{"compound": "orthorhombic ScNi4B2", "space_group": "No. 65", "method": "r²SCAN", "mismatch between the filled Ni d states and palladium's [eV]": 0.30}